First-principles data

Sc3Ga3Al2N8 (P-4, #81), neutral scandium antisite on the gallium site (Sc_Ga) (site 2 of 2), relative to the pure elements, supercell of 32 atoms / revTPSS (remark: doubtful: it includes the strain energy of another functional's geometry) / E_f: -1.79 eV
Mg2GdNi9 (R-3m, #166), neutral vacant nickel site (Va_Ni) (site 3 of 3), relative to the pure elements, supercell of 36 atoms / SevenNet-0 (machine-learned potential) / E_f: 1.34 eV
TiRuO3 (R-3, #148), neutral vacant ruthenium site (Va_Ru), relative to the pure elements, supercell of 40 atoms / SevenNet-0 (machine-learned potential) (remark: doubtful: it relaxed to a cell whose proportions differ from the given one's by over 8%) / E_f: -2.56 eV
Pt2Pd8Sn (P-1, #2), neutral vacant platinum site (Va_Pt), relative to the pure elements, supercell of 33 atoms / r2SCAN / E_f: 1.42 eV
Mg3Y3PdAuCu (P3), neutral Y interstitial, 27-atom cell, from the pure elements / r²SCAN+SOC (remark: doubtful: it includes the strain energy of another functional's geometry) / E_f: 2.95 eV
Ca2Pt3PdGe4 (P-4m2, #115), neutral palladium antisite on the platinum site (Pd_Pt) (4-fold site), relative to the pure elements, supercell of 30 atoms / r²SCAN+D3(BJ)+SOC (remark: doubtful: it includes the strain energy of another functional's geometry) / E_f: 0.19 eV
Li3As (P6_3/mmc, #194), neutral vacant arsenic site (Va_As), supercell size: 24 atoms, chemical potential limit: As-rich / PBEsol / E_f: 3.48 eV
SrCu3O4 (P4/mmm), neutral Sr vacancy, 32-atom cell, from the pure elements / PBEsol / E_f: 5.82 eV
Pb2CdSnSe4 (R-3m, #166), neutral lead antisite on the tin site (Pb_Sn), relative to the pure elements, supercell of 32 atoms / SevenNet-l3i5 (machine-learned potential) / E_f: -0.25 eV
Rb2PdF3Br (Amm2, #38), neutral vacant palladium site (Va_Pd), relative to the pure elements, supercell of 28 atoms / PBEsol / E_f: 2.56 eV
CaCu2Zn9 (P6/mmm, #191), neutral vacant zinc site (Va_Zn) (8-fold site), relative to the pure elements, supercell of 36 atoms / HSE06 (remark: doubtful: it includes the strain energy of another functional's geometry) / E_f: 0.95 eV
BaHBr2 (P2/m), neutral Ba vacancy (16-fold site), 32-atom cell, from the pure elements / MACE-MPA-0 (machine-learned potential) / E_f: 6.04 eV
PtCu6Zn (P4/mmm, #123), neutral vacant platinum site (Va_Pt), relative to the pure elements, supercell of 32 atoms / vdW-DF-C09 (remark: doubtful: it includes the strain energy of another functional's geometry) / E_f: 2.46 eV
ScSbSe2Te, neutral vacant tellurium site (Va_Te) (next to 3 Sb) in a sheet, relative to the pure elements, supercell of 30 atoms / LDA (remark: doubtful: it includes the strain energy of another functional's geometry) / E_f: 1.55 eV
NiTi2O5 (Cmcm, #63), neutral vacant oxygen site (Va_O) (next to 2 Ni and 2 Ti), relative to the pure elements, supercell of 48 atoms / LDA (remark: doubtful: it includes the strain energy of another functional's geometry) / E_f: 4.21 eV
Mg2ScSn (P4/mmm, #123), neutral vacant scandium site (Va_Sc), relative to the pure elements, supercell of 32 atoms / PBEsol / E_f: 1.70 eV
AlBN2 (P-4m2, #115), neutral vacant boron site (Va_B), relative to the pure elements, supercell of 32 atoms / LDA (remark: doubtful: it includes the strain energy of another functional's geometry) / E_f: 6.68 eV
SrMg2ScAu4 (R-3m), neutral Au-on-Mg antisite, 32-atom cell, from the pure elements / HSE06 (remark: doubtful: it includes the strain energy of another functional's geometry) / E_f: 0.33 eV
Ba3Ru2BiO9 (P-3m1, #164), neutral vacant ruthenium site (Va_Ru), relative to the pure elements, supercell of 30 atoms / MACE-MPA-0 (machine-learned potential) / E_f: 2.87 eV
SrGa2O4 (I-42d, #122), neutral vacant strontium site (Va_Sr), relative to the pure elements, supercell of 28 atoms / PBEsol / E_f: 9.01 eV
MoSi2O6 (C2/c, #15), neutral copper interstitial defect (Cu_i), relative to the pure elements, supercell of 36 atoms / PBEsol / E_f: 1.48 eV
CoNi3Cu2Al6 (Amm2, #38), neutral vacant copper site (Va_Cu) (14-fold site), relative to the pure elements, supercell of 24 atoms / PET-OMat-S (machine-learned potential) / E_f: 0.41 eV
CdS (R3m, #160), neutral vacant sulfur site (Va_S) (site 3 of 3), supercell size: 24 atoms, chemical potential limit: S-rich / PBEsol / E_f: 2.82 eV
ZrMo2N3 (P63/mcm), neutral Mo vacancy, 36-atom cell, from the pure elements / WC (remark: doubtful: it includes the strain energy of another functional's geometry) / E_f: 1.50 eV
Mg2HfPt3 (P-3m1), neutral Pt-on-Hf antisite, 36-atom cell, from the pure elements / PET-OMAD-S (machine-learned potential) / E_f: 1.83 eV
Sr3Al2Hf3O12 (R3, #146), neutral vacant aluminum site (Va_Al) (site 1 of 2), relative to the pure elements, supercell of 40 atoms / HSE06 / E_f: 11.94 eV
TiRu3O8 (P2/m, #10), neutral vacant oxygen site (Va_O) (site 2 of 4), relative to the pure elements, supercell of 48 atoms / r2SCAN / E_f: 3.13 eV
AgBO2 (C2/m, #12), neutral vacant oxygen site (Va_O) (site 1 of 2), relative to the pure elements, supercell of 32 atoms / optB86b-vdW (remark: doubtful: it includes the strain energy of another functional's geometry) / E_f: 4.95 eV
Mg5Rh2Pt (Pbam), neutral Rh-on-Pt antisite, 32-atom cell, from the pure elements / r2SCAN / E_f: 0.79 eV
Zr4IrGa (I422, #97), neutral zirconium antisite on the iridium site (Zr_Ir), relative to the pure elements, supercell of 24 atoms / PBEsol / E_f: 2.45 eV
RhAu2Zn3 (P4/mmm, #123), neutral zinc antisite on the gold site (Zn_Au), relative to the pure elements, supercell of 24 atoms / PET-OMAD-S (machine-learned potential) / E_f: 0.27 eV
Na2CdSnCl6 (R3, #146), neutral cadmium antisite on the sodium site (Cd_Na) (site 2 of 2), relative to the pure elements, supercell of 30 atoms / PBEsol / E_f: 3.26 eV